At the GGA-PBEsol level, Pca2₁ Hf<sub>0.5</sub>Zr<sub>0.5</sub>O<sub>2</sub> with 6.25% Al on cation sites, compensated by vacancies on 1.56% of O sites ((001) film at 0% biaxial strain, one quasi-random Hf15Zr15Al2O63 cell, uniform polarization reversal through the tetragonal structure) (remark: not checked against measurements; the tetragonal structure is distorted) shows an energy barrier to polarisation reversal, ΔE<sub>b</sub> of 45.3 meV per formula unit, a ΔE(reversed − initial), same dopant site occupancy of 34.1 meV per formula unit and a P<sub>sp</sub> (half the switching charge along c) of 44.8 μC/cm².
According to DFT-LDA, magnesium- and tantalum-codoped wurtzite AlN, with 25% and 12.5% of cation sites occupied, respectively ((0001) film at 0% biaxial strain, one quasi-random Al30Mg12Ta6N48 cell, lowest unconstrained path found for polarization reversal in 48 formula units) (remark: not checked against measurements) has an energy barrier to polarisation reversal, ΔE<sub>b</sub> of 62.1 meV per formula unit.
At the r²SCAN level, wurtzite-type Al<sub>0.75</sub>Sc<sub>0.25</sub>N with boron substituted on 8.33% of the cation sites (stress-free, one quasi-random Al32Sc12B4N48 cell, uniform polarization reversal through the layered hexagonal structure) (remark: not checked against measurements) shows an energy barrier to polarisation reversal, ΔE<sub>b</sub> of 174.3 meV per formula unit and a ΔE(reversed − initial), same dopant site occupancy of 12.4 meV per formula unit.
At the GGA-PBEsol level, HfO<sub>2</sub>:(La,Nb) in the polar Pca2₁ phase, on 3.12% and 3.12% of cation sites respectively (stress-free, one quasi-random Hf30LaNbO64 cell, lowest unconstrained path found for polarization reversal in 32 formula units) (remark: not checked against measurements) shows an energy barrier to polarisation reversal, ΔE<sub>b</sub> of 57.5 meV per formula unit.
According to r²SCAN+rVV10, wurtzite Al<sub>0.75</sub>Sc<sub>0.25</sub>N with Ca on 6.25% of the cation sites and compensating vacancies on 2.08% of the N sites (stress-free, one quasi-random Al33Sc12Ca3N47 cell, lowest unconstrained path found for polarization reversal in 48 formula units) (remark: not checked against measurements) has an energy barrier to polarisation reversal, ΔE<sub>b</sub> of 65.4 meV per formula unit.
At the r²SCAN level, wurtzite-type GaN with lutetium substituted on 16.7% of the cation sites ((0001) film at 0% biaxial strain, one quasi-random Ga40Lu8N48 cell, uniform polarization reversal through the layered hexagonal structure) (remark: not checked against measurements) shows an energy barrier to polarisation reversal, ΔE<sub>b</sub> of 450.5 meV per formula unit, a ΔE(reversed − initial), same dopant site occupancy of 1.5 meV per formula unit and a P<sub>sp</sub> (half the switching charge along c) of 122.8 μC/cm².
At the r²SCAN level, wurtzite-type AlN with scandium substituted on 8.33% of the cation sites ((0001) film at +2% biaxial strain, one quasi-random Al44Sc4N48 cell, lowest unconstrained path found for polarization reversal in 48 formula units) (remark: not checked against measurements) shows an energy barrier to polarisation reversal, ΔE<sub>b</sub> of 72.8 meV per formula unit.
At the r²SCAN+rVV10 level, Ti-alloyed polar Pca2₁ ZrO<sub>2</sub> with Ti on 18.8% of cation sites (stress-free, one quasi-random Zr26Ti6O64 cell, uniform polarization reversal through the tetragonal structure) (remark: not checked against measurements) shows an energy barrier to polarisation reversal, ΔE<sub>b</sub> of 27.7 meV per formula unit, a ΔE(reversed − initial), same dopant site occupancy of -1.2 meV per formula unit and a P<sub>sp</sub> (half the switching charge along c) of 48.8 μC/cm².